First-principles data

Within DFT-r2SCAN, V2PdPt in Cmmm is found to have a sizes of spin moments (with spin-orbit coupling, V) of 1.20 μB.
Within r2SCAN+rVV10, Tl6SnBr8 in R-3, #148 is found to have an electrons per atom (filled shells, Br 4p) of 5.4 and a band centre from the valence band top (filled shells, Br 4p) of -2.01 eV.
RaSrPb2O6 in Pmc2_1, #26 was studied in DFT-r2SCAN, where its mean Bader basin volume (Ra) equals 25.6 Å³, its mean Bader basin volume (Sr) equals 17.1 Å³, its mean Bader basin volume (Pb) equals 13.7 Å³ and its mean Bader basin volume (O) equals 14.4 Å³.
Within r2SCAN+rVV10, Na3Ca2UTe6 in C2/m is found to have a net magnetic moment of 0.0 μB/atom.
Within DFT-r2SCAN, BaLaZn4 in Imm2, #44 is found to have a formation energy of -0.3 eV/atom.
Within DFT-r2SCAN, TmWO4Cl in P-1, #2 is found to have an elastic constant (C44) of 32.0 GPa, an elastic constant (C55) of 23.9 GPa, an elastic constant (C66) of 44.9 GPa, an elastic constant (C14) of -4.0 GPa, an elastic constant (C15) of -6.7 GPa and an elastic constant (C16) of 16.8 GPa.
BaAg3Sn2 in C2/m, #12 was studied in DFT-r2SCAN, where its electrons per atom (filled shells, Ba 5p) equals 6.0, its band centre from the Fermi level (filled shells, Ba 5p) equals -13.81 eV, its electrons per atom (filled shells, Ag 4d) equals 9.8, its band centre from the Fermi level (filled shells, Ag 4d) equals -4.88 eV, its electrons per atom (filled shells, Sn 5s) equals 1.6 and its band centre from the Fermi level (filled shells, Sn 5s) equals -7.32 eV.
MgCrF5 in C2/c was studied in r2SCAN+U shifted to the HSE06 gap, where its onset of direct absorption at 1 per μm equals 5.60 eV, its calculated onset above band gap equals 0.76 eV, its onset of direct absorption at 10 per μm equals 8.36 eV, its direct absorption at 589 nm equals 0.00 per μm and its efficiency of an ideal solar cell 0.5 μm thick by direct absorption equals 0.0 %.
Within DFT-r2SCAN, Zr2Ru5GeB2 in P4/mbm, #127 is found to have a plasma frequency of 3.33 eV, a rms Fermi velocity of 4.16 ×10⁵ m/s, a resistivity times mean free path of 20.2 ×10⁻¹⁶ Ω m², a lowest plasma frequency of 2.23 eV, a highest plasma frequency of 4.83 eV and a resistivity times mean free path along best axis of 10.9 ×10⁻¹⁶ Ω m².
Within DFT-r2SCAN, Sc13In2 in P-1, #2 is found to have a mean Bader basin volume (Sc) of 21.4 Å³ and a mean Bader basin volume (In) of 40.7 Å³.
Within DFT-HSE06, Gd3BiO7 in Cmcm is found to have a calculated band gap of 2.7 eV.
MgTaIrZn in F-43m, #216 was studied in DFT-r2SCAN, where its cohesive energy with spin-orbit coupling equals 4.65 eV/atom.
Within DFT-r2SCAN, Ba9In3N2 in P6_3/mmc, #194 is found to have a nearest neighbours (Ba–N) of 2.62 Å and a nearest neighbours (Ba–In) of 3.93 Å.
Mg(HF2)2 in Fddd was studied in DFT-r2SCAN, where its formation energy equals -2.5 eV/atom.
Within DFT-r2SCAN, Ni15Zn4Ga in P4/mmm, #123 is found to have a states at the Fermi level per eV per atom of its element (Ni 3d) of 0.65, a states at the Fermi level per eV per atom of its element (Zn 3d) of 0.023, a states at the Fermi level per eV per atom of its element (Ga 4s) of 0.15 and a states at the Fermi level per eV per atom of its element (Ga 4p) of 0.14.
Within r2SCAN+rVV10 shifted to the HSE06 gap, CsCrTe2 in R3m is found to have a calculated onset above band gap of 0.62 eV, an onset of direct absorption at 10 per μm of 1.72 eV, a direct absorption at 589 nm of 29 per μm and an efficiency of an ideal solar cell 0.5 μm thick by direct absorption of 15.9 %.
Within DFT-r2SCAN, rubidium silicide (RbSi) in I4_1/acd, #142 is found to have an energy above hull of 13 meV/atom, a cohesive energy of 2.82 eV/atom and a density of 2.81 g/cm³.
CsNbO3 in P21/c was studied in DFT-r2SCAN, where its electron mass (at 2° from a) equals 4.4 m_e, its electron mass (at 2° from the normal to the ab plane) equals 18 m_e and its electron mass (along b) equals 29 m_e.
Within DFT-r2SCAN, YCu2Ge in Cmcm, #63 is found to have an absorption of a small sphere in water (400 to 700 nm) of 14 μm²/μm³ and an absorption of a small sphere in water (700 to 1350 nm) of 6.9 μm²/μm³.
Na2Al2O(BO3)2 in Cc, #9 was studied in DFT-r2SCAN, where its electrons per atom (filled shells, Al 3p) equals 0.7, its band centre from the valence band top (filled shells, Al 3p) equals -3.40 eV, its electrons per atom (filled shells, B 2p) equals 1.1, its band centre from the valence band top (filled shells, B 2p) equals -4.16 eV, its electrons per atom (filled shells, O 2p) equals 5.1 and its band centre from the valence band top (filled shells, O 2p) equals -2.32 eV.
Na2RaCl4 in Cmcm was studied in r2SCAN+rVV10, where its electron density of states mass equals 0.85 m_e, its effective density of conduction states at 300 K equals 2e+19 per cm³, its distance to the next conduction band equals 0.16 eV, its hole mass equals 4.0 m_e, its hole density of states mass equals 5.3 m_e and its effective density of valence states at 300 K equals 3.1e+20 per cm³.
Within DFT-r2SCAN, Re3Tc in P6_3/mmc, #194 is found to have a nearest neighbours (Re–Re) of 2.73 Å and a nearest neighbours (Re–Tc) of 2.73 Å.
La4RuTe3 in P2/c, #13 was studied in r2SCAN+rVV10, where its states at the Fermi level equals 0.27 per eV per atom.
K2TiP2 in Ibam, #72 was studied in DFT-HSE06, where its calculated band gap equals 1.1 eV.